DFT results

At the r2SCAN level, Cu₂MgCa₂ (C2/c) shows a lightness (L*) of 90, a CIELAB red-green coordinate a* of -3, a b* coordinate in CIELAB colour space of 9 and a CIELAB chroma C* of 9.

According to r2SCAN, Pt₅Pd₂Sc₅ (C2/m) has a lightness (L*) of 76, a CIELAB red-green coordinate a* of 3, a b* coordinate in CIELAB colour space of 15 and a CIELAB chroma C* of 15.

At the r2SCAN level, ScHfAg (C2/m) shows a lightness (L*) of 79, a CIELAB red-green coordinate a* of 4, a b* coordinate in CIELAB colour space of 2 and a CIELAB chroma C* of 4.

At the r2SCAN level, NbPt6Al (P4/mmm) shows a lightness (L*) of 81, a CIELAB red-green coordinate a* of 0.00, a b* coordinate in CIELAB colour space of -3 and a CIELAB chroma C* of 3.

At the r2SCAN level, Al₅Au₆Mg (Cmmm) shows a lightness (L*) of 93, a CIELAB red-green coordinate a* of 0.00, a b* coordinate in CIELAB colour space of -1 and a CIELAB chroma C* of 1.

According to r²SCAN+rVV10, Nd2Bi (I4/mmm) has a lightness (L*) of 71, a CIELAB red-green coordinate a* of -4, a b* coordinate in CIELAB colour space of 1 and a CIELAB chroma C* of 4.

According to r2SCAN, CoTiZr (P4/nmm) has a lightness (L*) of 77, a CIELAB red-green coordinate a* of 5, a b* coordinate in CIELAB colour space of -2 and a CIELAB chroma C* of 6.

At the r2SCAN level, Al₅Zn₇La (Imm2) shows a lightness (L*) of 89, a CIELAB red-green coordinate a* of 1, a b* coordinate in CIELAB colour space of 1 and a CIELAB chroma C* of 1.

According to r2SCAN, Pd₈P₂Te (C2/m) has a lightness (L*) of 76, a CIELAB red-green coordinate a* of 5, a b* coordinate in CIELAB colour space of 4 and a CIELAB chroma C* of 6.

At the r2SCAN level, Sn₆Ir₇Y₄ (Im3̄m) shows a lightness (L*) of 78, a CIELAB red-green coordinate a* of 0.00, a b* coordinate in CIELAB colour space of 3 and a CIELAB chroma C* of 3.

According to r2SCAN, CoWP (P2₁/m) has a lightness (L*) of 77, a CIELAB red-green coordinate a* of 0.00, a b* coordinate in CIELAB colour space of 2 and a CIELAB chroma C* of 2.

At the r2SCAN level, Sn₂Li₅ (R3̄m) shows a lightness (L*) of 68, a CIELAB red-green coordinate a* of -2, a b* coordinate in CIELAB colour space of -6 and a CIELAB chroma C* of 6.

At the r2SCAN level, W₃Ti₂Si₄ (P2₁/c) shows a lightness (L*) of 74, a CIELAB red-green coordinate a* of 3, a b* coordinate in CIELAB colour space of 4 and a CIELAB chroma C* of 5.

At the r2SCAN level, GaNi₄Sr₂Ge₃ (P4̄m2) shows a lightness (L*) of 80, a CIELAB red-green coordinate a* of 1, a b* coordinate in CIELAB colour space of 15 and a CIELAB chroma C* of 15.

According to r2SCAN, AuCu₂La₈ (C2/m) has a lightness (L*) of 86, a CIELAB red-green coordinate a* of -2, a b* coordinate in CIELAB colour space of 4 and a CIELAB chroma C* of 5.

At the r2SCAN level, ScPdBa₂O₆ (Fm3̄m) shows a lightness (L*) of 54, a CIELAB red-green coordinate a* of -1, a b* coordinate in CIELAB colour space of -7 and a CIELAB chroma C* of 7.

At the r2SCAN level, ZnIrNb₂ (Pmmm) shows a lightness (L*) of 79, a CIELAB red-green coordinate a* of 0.00, a b* coordinate in CIELAB colour space of 2 and a CIELAB chroma C* of 2.

According to r2SCAN, IrRh₄Mg (C2/m) has a lightness (L*) of 89, a CIELAB red-green coordinate a* of 1, a b* coordinate in CIELAB colour space of 2 and a CIELAB chroma C* of 2.

At the r2SCAN level, Y2RuZn (Fm-3m) shows a lightness (L*) of 73, a CIELAB red-green coordinate a* of 0.00, a b* coordinate in CIELAB colour space of -4 and a CIELAB chroma C* of 4.

At the r2SCAN level, Au₂BaSi (Pm) shows a lightness (L*) of 73, a CIELAB red-green coordinate a* of 2, a b* coordinate in CIELAB colour space of 3 and a CIELAB chroma C* of 3.

According to r2SCAN, AlY₄Se₂S (P2/m) has a lightness (L*) of 68, a CIELAB red-green coordinate a* of 3, a b* coordinate in CIELAB colour space of 5 and a CIELAB chroma C* of 6.

At the r2SCAN level, MnCr₄Ta₅ (P4/mmm) shows a lightness (L*) of 78, a CIELAB red-green coordinate a* of 0.00, a b* coordinate in CIELAB colour space of -2 and a CIELAB chroma C* of 2.

At the r2SCAN level, ZnAu₂Y (R3̄m) shows a lightness (L*) of 86, a CIELAB red-green coordinate a* of -2, a b* coordinate in CIELAB colour space of 21 and a CIELAB chroma C* of 21.

At the r2SCAN level, PtRuNb₆ (Pm3̄) shows a lightness (L*) of 85, a CIELAB red-green coordinate a* of -1, a b* coordinate in CIELAB colour space of 2 and a CIELAB chroma C* of 3.